According to MACE-MPA-0 (machine-learned potential), Li2TlAsO4 (I-42m) has a formation energy of -1.68 eV per atom.
At the r2SCAN+SOC level, BaWF$_6$ (P312) shows a formation energy of -3.08 eV per atom.
At the r2SCAN level, MgY2GeN4 (I-42m) shows a formation energy of -1.06 eV per atom.
At the PBEsol+SOC level, Heusler TiCu$_2$In shows a formation energy of -0.15 eV per atom.
According to BEEF-vdW, InSnS$_3$ (P$\bar{3}$1m) has a formation energy of -0.40 eV per atom.
At the TM level, Zn₂Pb₃SeSTe₃ (Cm) (remark: doubtful: it includes the strain energy of another functional's geometry) shows a formation energy of -0.32 eV per atom.
At the WC level, KBaBiI$_6$ (P312) shows a formation energy of -1.38 eV per atom.
According to r2SCAN, MgHg2S3 (Immm) has a formation energy of -0.57 eV per atom.
At the HSE06 level, HfTi3 (P4/mmm) shows a formation energy of 0.13 eV per atom.
At the PBEsol level, SnHgNa₂SeS₃ (P1) shows a formation energy of -0.66 eV per atom.
At the MACE-MPA-0 (machine-learned potential) level, Ti$_6$BSb$_2$ (P$\bar{6}$2m) shows a formation energy of -0.50 eV per atom.
At the PBEsol level, CaYCuSi (F-43m) shows a formation energy of -0.38 eV per atom.
According to r2SCAN+rVV10, In$_3$PAsSb (Cm) (remark: doubtful: it includes the strain energy of another functional's geometry) has a formation energy of -0.28 eV per atom.
At the HSE06 level, VCu$_3$ (Fm$\bar{3}$m) shows a formation energy of 0.27 eV per atom.
According to LAK, Ti6TaMoGe4 (C2/m) (remark: doubtful: it includes the strain energy of another functional's geometry) has a formation energy of -0.43 eV per atom.
At the rVV10 level, ordered PdSI$_{0.5}$Br$_{1.5}$ (Pm) shows a formation energy of -0.40 eV per atom.
At the r2SCAN+SOC level, PtPd2Al (P4/mmm) shows a formation energy of -0.64 eV per atom.
At the HSE06 level, Nb3C2 (P4/mbm) shows a formation energy of -0.30 eV per atom.
According to HSE06, NaAlS$_2$ (R$\bar{3}$m) has a formation energy of -1.07 eV per atom.
According to HSE06, MgScZr (I4mm) has a formation energy of -0.06 eV per atom.
At the MACE-MPA-0 (machine-learned potential) level, FeRuIr6 (Cmmm) (remark: not the ground state) shows a formation energy of -0.03 eV per atom.
At the PET-OMAD-S (machine-learned potential) level, BaSrBiBr (R$\bar{3}$m) shows a formation energy of -1.45 eV per atom.
At the vdW-DF3-opt2 level, boron monoselenide (R$\bar{3}$m) (remark: doubtful: it includes the strain energy of another functional's geometry) shows a formation energy of -0.18 eV per atom.
At the WC level, ordered Mg$_{0.25}$Zn$_{0.25}$Hg$_{0.5}$S (I$\bar{4}$2m) (remark: doubtful: it includes the strain energy of another functional's geometry) shows a formation energy of -0.64 eV per atom.